Computed values

crystal	symmetry	case	functional	remark	result
intermetallic Zr$_{6}$MoRh	I4/mmm, no. 139	(100) face, film 11.6 angstroms in thickness	r²SCAN+D3(BJ)-ATM	-	near-Fermi-level density of states (DOS, window half-width ≈ 0.2 eV) 1.077 states/eV per atom
ZrBi	P4/nmm	(110) surface, 11.2 Å film	r2SCAN	-	nearest-neighbor distance averaged over all atoms 2.931 angstrom; height difference between the highest and lowest nuclei in the film 9.188 angstrom; minimum interatomic distance 2.869 angstrom
calcium rhodium platinum silicide Ca$_{2}$RhPt$_{3}$Si$_{4}$	P$\bar{4}$m2, no. 115	neutral platinum-site vacancy (4-fold site), 40-atom simulation cell, with respect to the elemental phases	PET-MAD-S 1.6 (machine-learned potential)	-	energy of formation 2.83 eV
Pb3O4	Pbam	Bi substituting for Pb (site 1 of 2), 1 in 12	PBEsol	doubtful: the moment doesn't fit the electron count, so bands are partly filled on this k-mesh	total spin magnetic moment of the cell 0.778 μ_B; max. atomic spin moment m$_{s}$ 0.123 μ_B